{"compound": "Cd6S4SeTe", "space_group": "R3, rhombohedral", "system": "neutral vacant Cd site (next to 4 S), 24-atom cell", "method": "DSH", "remark": "doubtful", "net spin magnetic moment per cell [μB]": 0.250, "maximum atom-resolved spin moment [μB]": 0.099}
{"compound": "Ca4ZnAl", "space_group": "P4/mmm", "system": "(110) surface, 7.8 Å film", "method": "hybrid DFT (HSE06)", "workfunction [eV]": 3.06}
{"compound": "NiCu3Al3", "space_group": "R3m", "system": "(11-20) surface, 4.0 Å film", "method": "DFT-PBEsol", "workfunction [eV]": 4.53}
{"compound": "MgCdSe2", "space_group": "P3m1, trigonal", "system": "neutral vacant Cd site (site 1 of 3), 48-atom cell", "method": "DFT (r2SCAN)", "mean radial displacement of the defect's first coordination shell (positive outward) [Å]": -0.162, "largest displacement magnitude among host-lattice atoms [Å]": 0.285}
{"compound": "CsNO2", "space_group": "P3_121, trigonal", "system": "substitutional Rb impurity at the Cs site, 1 in 9", "method": "hybrid DFT (HSE06)", "remark": "doubtful: it includes the strain energy of another functional's geometry", "substitution energy [eV]": 0.10}
{"compound": "Ca3InN3", "space_group": "P63/m", "system": "(0001) surface, 12.5 Å film", "method": "hybrid DFT (HSE06)", "conduction band minimum below the vacuum level [eV]": 2.85}
{"compound": "Zr2Pd2InBi", "space_group": "I-42d, tetragonal", "method": "DFT-PBEsol", "remark": "doubtful", "electron band mass [m_0]": 0.52}
{"compound": "Zn3S2Se", "space_group": "P3m1, trigonal", "system": "(11-20) slab, 5.8 Å film", "method": "DFT (r2SCAN)", "conduction band minimum below the vacuum level [eV]": 3.41}
{"compound": "PtS2", "space_group": "Pbca, orthorhombic", "system": "2D slab, 3 layers", "method": "hybrid DFT (HSE06)", "computed lowest direct bandgap [eV]": 2.646}
{"compound": "Ru3RhAl4", "space_group": "I4/mmm, tetragonal", "system": "(100) slab, 10.5 Å film", "method": "DFT (LDA)", "remark": "doubtful: it includes the strain energy of another functional's geometry", "E_surf [J m-2]": 2.79}
{"compound": "Be2Zn5S4Se3", "space_group": "R3m, rhombohedral", "system": "substitutional Bi impurity at the Se site (site 1 of 3), 1 in 9", "method": "PET-OMat-S (machine-learned potential)", "substitution energy [eV]": 3.42}
{"compound": "Sr4Zn2SbP3", "space_group": "Cm", "method": "DFT (r2SCAN)", "computed bandgap energy [eV]": 0.85}
{"compound": "MnNi5", "system": "(10-10) surface slab, about 7 Å thick ({11-20} on the underlying hexagonal axes), with Pt for the outermost Ni", "method": "DFT (r2SCAN)", "workfunction [eV]": 5.14}
{"compound": "BaSrAg2Te2F2", "space_group": "P4mm, tetragonal", "system": "substitutional Pb impurity at the Sr site, 1 in 4", "method": "DFT (r2SCAN)", "computed widest DOS gap near the Fermi level EF [eV]": 1.677, "computed energy separation between the highest filled and lowest empty states [eV]": 1.677}
{"compound": "Al3PAs2", "space_group": "P6_3mc, hexagonal", "method": "DFT (r2SCAN)", "harmonic average of the effective mass of holes over crystal directions [m_0]": 0.358}
{"compound": "Al5P2Sb3", "space_group": "R3m, rhombohedral", "system": "neutral vacant P site (site 2 of 2), 70-atom cell, from the pure elements", "method": "DFT-PBEsol", "remark": "doubtful", "defect formation energy [eV]": 3.15}